| Compound | Space group | System | Functional | Remark | Result | experiment |
|---|---|---|---|---|---|---|
| OH-terminated amorphous SiO2 (4.1 OH nm⁻²) | - | reaction [C4H12NSi]* + Mo(CO)6 → [C4H12NSi]Mo(CO)5* + CO at a full inhibitor layer of bis(dimethylamino)dimethylsilane (bound by SiMe2(NMe2)2 + H* → SiC4H12N* + C2H7N; 2.1 per nm²), less one molecule per cell,, 1.45 nm² of surface per supercell | r²SCAN+rVV10 | not checked against measurements; one patch of a glass that a learned potential made; the reference layer relaxed to a lower form; the slab has a lower form | reaction energy (from the separated reactants to the adsorbed products) 0.34 eV; reaction energy (from the separated reactants to the separated products) 0.52 eV | - |
| Pt2 Si1 | I4/mmm, no. 139 | (211) face, outer planes as cut: Pt/Pt/Si/Pt at depths of 0.0/0.8/1.3/1.7 Å, axes: 4.0 × 4.0 × 6.0 Å | RPBE//rev-vdW-DF2 | not checked against measurements | work function 5.10 eV | Pt2 Si1 (I4/mmm): work function = 5.6 eV |
| Ru(10-15) with adsorbed cyclo-C(CH2CH3)CH2CH2CH2CH2CH2 | - | - | optB88-vdW//rev-vdW-DF2 | the same calculation in rev-vdW-DF2 missed its lab check | formation energy (against CH4(g) and H2(g)) 4.26 eV | - |
| abstraction NbI5(g) + H(g) → NbI4(g) + HI(g) | - | - | r²SCAN-D4//ωB97X-D3(BJ) | the same calculation in ωB97M-V missed its lab check on transition metals' reaction enthalpies | reaction enthalpy at 298 K -156.7 kJ/mol | - |